Ti$_5$Se$_3$S$_7$ (Cm, no. 8) by r2SCAN+rVV10 => density 3.84 g/cm³, energy above competing phases 2 meV/atom, cohesive energy 5.07 eV/atom
IrGa$_2$ (Cmcm, no. 63) by PBE => density 11.64 g/cm³, energy above competing phases -4 meV/atom, cohesive energy 4.63 eV/atom, states at Fermi level 0.20 per eV per atom
Ca$_2$LuVO$_6$ (P2$_1$/c, no. 14) by r2SCAN => density 5.58 g/cm³, energy above competing phases 88 meV/atom, cohesive energy 6.23 eV/atom
BaAlF$_5$ (Cmcm, no. 63) by r2SCAN => density 4.21 g/cm³, energy above competing phases 23 meV/atom, cohesive energy 5.48 eV/atom [lab value: BaAlF5 (α, orthorhombic, P212121): density 4.53 g/cm³ (powder)]
La3CrAs5 (P63/mcm) by r2SCAN => density 6.71 g/cm³, energy above competing phases 78 meV/atom, cohesive energy 4.53 eV/atom, states at Fermi level 0.29 per eV per atom
BaTiFeH6 (P-6m2) by r2SCAN => density 3.97 g/cm³, energy above competing phases 96 meV/atom, cohesive energy 3.18 eV/atom, states at Fermi level 0.11 per eV per atom
PCl$_4$ (P2$_1$, no. 4) by r2SCAN+rVV10 => density 2.14 g/cm³, energy above competing phases 27 meV/atom, cohesive energy 2.58 eV/atom
LiYbBi (Pnma, no. 62) by r2SCAN+rVV10 => density 8.71 g/cm³, energy above competing phases -61 meV/atom, cohesive energy 3.03 eV/atom